Simulation summary

* reaction Ti(CH3CH(CH3)O)4* → Ti(CH3CH(CH3)O)3(CH3C(CH3)O)* + H* on Si-terminated C54-TiSi2(111) precovered with 2.8 CH3CH(CH3)O per nm², 1.82 nm² surface supercell: rev-vdW-DF2 (remark: this method missed its lab check on clean surfaces' barriers; the surface itself rearranges; the search may have missed a lower arrangement of the layer) energy barrier for the surface reaction from the adsorbed initial state 1.72 eV, TS energy vs. gas-phase reactant 0.74 eV
* RuSi (space group Pm-3m), Oᵢ–Va_Si center: PBEsol (remark: not checked against measurements) defect formation energy relative to the lowest-energy O site at the Ru-rich limit where a native defect becomes spontaneous 0.17 eV, defect formation energy relative to the lowest-energy O site at the Si-rich limit where a native defect becomes spontaneous 3.28 eV, ΔEf relative to the most stable O site (midpoint chemical potentials) 1.73 eV
* α-cristobalite SiO₂(101) surface with 4.9 single silanol groups/nm², reaction O-GaEt2* + H → O-GaEt(CH2CH2)* + H2 (hydrogen abstraction by a radical; following O-H* + GaEt3 → O-GaEt2* + C2H6; the grafted Ga is bonded to one O and one OH of the surface), 1.63 nm² surface cell: r2SCAN+rVV10 (remark: charges from the smooth valence density) transition-state Bader charge of the reacting carbon atom -0.07 e
* β-Si₃N₄(0001) (F: 6.0 nm⁻², NH: 6.0 nm⁻²), etch step (*N)2SiF2 + CH3F(g) → (*N)SiF3 + *N(CH3) (CH3F breaking the Si-N back bond; once the site has reacted with 1 HF; the site also has a dative bond to *NH2), 1.50 nm² supercell: r2SCAN+rVV10 Si-F distance at the transition state (a bond that the reaction forms) 1.77 Å, N-C distance at the transition state (a bond that the reaction forms) 2.39 Å, fluorine–carbon separation in the transition state for the bond that breaks 2.05 Å, silicon–nitrogen separation in the transition state for the bond that breaks 1.95 Å, lower-bound value of the transition structure's imaginary frequency 431 cm⁻¹
* a-SiBCN containing 8 at.% H (Si₂₈B₂₄N₅₄C₈H₁₀ cell), reaction B-N + CH3OH → B-OCH3 + H-N of one molecule with one B-N bond, attack on B bonded to 2 N and 1 C at one representative 1.43 Å bond, displacing N bonded to 2 B and 1 Si at 107° and 120° to the breaking bond: rev-vdW-DF2 on r2SCAN+rVV10 geometries (remark: not checked against measurements; the glass is a bond-switching model; this glass's gap and easiest reactions may be those of defects) energy of the unreacted molecule adjacent to the bond vs. the isolated molecule and guest-free glass -0.94 eV
* amorphous In-Ga-Zn oxide (In:Ga:Zn = 2:1:3), O atom (bonded to 1 In and 4 Zn at 1.90 to 2.25 Å), defect-free, quenched sample 4: r2SCAN with semicore states (remark: such values missed their lab check; a learned potential made the glass; the sign means little, as η is near 1) NQCC C_Q for ¹⁷O 1.12 MHz
* reaction HCOOH* → HCO* + OH* on Ir(111) precovered with 1.9 hfac per nm², 1.61 nm² cell, hfac: hexafluoroacetylacetonate: harmonic transition-state theory on optB88-vdW//rev-vdW-DF2 (remark: the same calculation in rev-vdW-DF2 missed its lab check on clean surfaces' barriers) base-10 logarithm of the forward reaction rate constant in s⁻¹ at 200 °C 6.3, base-10 logarithm of the forward reaction rate constant in s⁻¹ at 300 °C 7.2, base-10 logarithm of the forward reaction rate constant in s⁻¹ at 400 °C 7.9
* wurtzite AlN, Si_Al–Zr_Al center, charge 0, C1 symmetry, local vibrational mode: the only one, mainly a stretch of N-Si: RPBE at r2SCAN's lattice (remark: may lie within the host's longitudinal optical band) wave number within the harmonic approximation 912 cm⁻¹
* the reaction HCOOH* → CHOH* + O* on Mo(110) precovered with 2.3 (Cp) per nm², 1.75 nm² cell: rev-vdW-DF2 (remark: the barrier may be too high, as the path starts above the reactants' lowest state) zero-point energy correction to the forward activation energy -0.03 eV
* Si dangling bond (backed by two O and one Si) with added F near the interface of SiO2 on Si(001) (model 2), 0.9 Å deep in a-SiO₂, measured from interface 1: HISS (remark: one site in one model; a nearby site is lower; a lower state of another sort isn't counted; the site was built around H, so may be tight; a lower structure may be missing; not checked against measurements) binding energy Eb referenced to an isolated F atom, positive for a bound state, with the defect charge unchanged at 0 6.55 eV
* BPSG (Si₂₈B₆P₄O₇₅ model, Si:B:P = 14:3:2), reaction P=O + HCl → P(Cl)-OH of one molecule with one P=O bond, single site picked for low TS energy, d(P=O) = 1.45 Å, attacked P coordination 4 O, double-bond O coordination 1 P: r2SCAN on r2SCAN+rVV10 geometries (remark: the same calculation in r2SCAN+rVV10 missed its lab check on reaction energies; the glass is a bond-switching model) overall reaction energy from the free gas molecule and guest-free glass to the product (negative if downhill) 0.58 eV
* In_Hf defect near the interface between amorphous HfO₂ and the amorphous In₃GaZn₂O₈ beneath it, a-HfO₂ side, 2.1 Å from interface 2, site with 7 O nearest neighbors: HSE06 (remark: one site in one model) total spin moment in charge state 0 1 μ_B, nearest-neighbor distance of the In atom, to O, charge state 0 2.117 Å, IAO charge of the In atom, charge state 0 1.18 e, largest Hirshfeld-projected spin on any one atom, an O atom, charge state 0 0.49 μ_B
* a-Ga-Zn-O (cation ratio Ga:Zn = 1:2), O atom (bonded to 3 Ga at 1.84 to 2.03 Å), quenched sample no. 4, free of defects: r2SCAN with semicore states (remark: such values missed their lab check; a learned potential made the glass) NQCC C_Q for ¹⁷O 4.88 MHz
* 3C-SiC (space group F-43m), Mo on Si's site, 3C polytype, charge +1, spin 1/2, about D2d symmetry: r2SCAN on HSE06 geometries total net spin on carbon atoms 0.09 electrons, total net spin on molybdenum atoms 0.77 electrons, total net spin on silicon atoms 0.15 electrons
* bare tetragonal SrTiO3(001), TiO2-ended, recoil ejection of O from the surface, kick along the outward normal to the O atom, which has 2 O-Sr and 2 O-Ti bonds to the surface and is outermost, 1.21 nm² cell at 0 K, one trajectory after a recoil of 10.23 eV: r2SCAN molecular dynamics atomic-sphere magnetic moment of the O at t = 4.9 fs 0.00 μ_B, atomic-sphere magnetic moment of the O at t = 10.1 fs 0.00 μ_B, atomic-sphere magnetic moment of the O at t = 15.01 fs 0.00 μ_B, atomic-sphere magnetic moment of the O at t = 22.09 fs 0.87 μ_B, atomic-sphere magnetic moment of the O at t = 30.63 fs 0.94 μ_B, atomic-sphere magnetic moment of the O at t = 41.09 fs 1.03 μ_B
* gaseous Mo(NtBu)(NMe2)2, name: (tert-butylimido)bis(dimethylamido)molybdenum: binary-encounter-Bethe (BEB) theory on G0W0 levels//ωB97X-D3(BJ) (remark: not checked against measurements; a ground state's spin is unsure) peak electron-impact TICS 39.0 Å², electron ionization (EI) cross-section peak energy 70 eV